Calculations on YAgSe2 (P-421m) with SevenNet-0 (machine-learned potential) yield a min. optical phonon freq. at Γ (imag. as negative) of 30.18 cm^-1.
With PET-OMAD-S (machine-learned potential), we obtain for MgGeTe2 (P4/mmm) a min. optical phonon freq. at Γ (imag. as negative) of -52.87 cm^-1.